* NbWO4 (niobium tungsten oxide) in I-4m2: PET-OMAD-S (machine-learned potential) G_Hill 72.08 GPa, Young's modulus (Voigt–Reuss–Hill average) 194.0 GPa, elastic stiffness constant C11 713.3 GPa, elastic stiffness constant C12 87.28 GPa, elastic stiffness constant C13 35.38 GPa, elastic stiffness constant C33 309.2 GPa